DFT results

## TiIrP [P-62m], (10-10) surface, 10.7 Å film
vdW-DF2 results
remark: doubtful: it includes the strain energy of another functional's geometry
surface energy per unit area: 1.58 J m-2

## Mo4N3 [Imm2]
r2SCAN+D3(BJ) results
remark: doubtful: it includes the strain energy of another functional's geometry
formation energy per atom: -0.51 eV per atom

## TiPt2Se3Te3 [P3m1], I substituting for Te (site 1 of 3), 1 in 12
vdW-DF-cx results
remark: doubtful
highest spin magnetic moment among all atomic sites: 0.389 Bohr magnetons

## PtTe [P4$_{2}$/mmc], (101)-oriented surface, d$_{slab}$ = 3.4 Å
optB88-vdW results
remark: doubtful
electronic density of states near the Fermi level (within about 0.2 eV): 0.835 states/eV per atom

## Ru [R$\bar{3}$m], (11$\bar{2}$0)-oriented surface, d$_{slab}$ = 6.7 Å
GGA-PBEsol results
electronic density of states near the Fermi level (within about 0.2 eV): 1.275 states/eV per atom

## V$_{5}$S$_{8}$ [C2/m], substitutional Mo impurity at the vanadium site (Mo$_\text{V}$) (site 2 of 3), substituted fraction x = 1/10
r²SCAN results
remark: doubtful: the cells may be in different spin or electronic states, so their differences needn't come from the stated change
total magnetic moment per cell: 13 Bohr magnetons

## Mg$_{14}$YSn [P$\bar{6}$m2], neutral Sn-on-Mg antisite (Sn$_\text{Mg}$) (next to 12 Mg), 32-atom supercell, referenced to the pure elements
DFT-LDA results
remark: doubtful: it includes the strain energy of another functional's geometry
defect formation enthalpy ΔH$_{f}$: -0.45 eV

## RbC$_{3}$O$_{3}$ [C2/m], neutral Rb vacancy defect (Vac$_\text{Rb}$), 28-site supercell
HSE results
mean radial shift ⟨Δr⟩ of the defect's first neighbours (negative if inward): 0.137 Å
max. displacement of host atoms: 0.582 Å